DFT results

Within BEEF-vdW, the neutral point defect Rh(Pt) in PtRh₂ (space group #62) (24-atom cell, Rh-rich growth conditions) (remark: doubtful: it includes the strain energy of another functional's geometry) is found to have a defect formation energy of -0.1 eV.